Task: estimate the MACE-MPA-0 (machine-learned potential) result for cubic ordered PbTe0.25S0.75 [Pm-3m] (remark: doubtful: the cell and its end members may not have kept one structure).
Answer: energy of mixing from PbS and PbTe in the Fm-3m structure 70.23 meV/atom